DFT results

Ti8Si2C3N (Cm, #8) by GFN1-xTB (tight binding) (remark: doubtful: it includes the strain energy of another functional's geometry) => energy of mixing from Ti4SiN2 and Ti4SiC2 in the Cmcm structure -9.026 meV/atom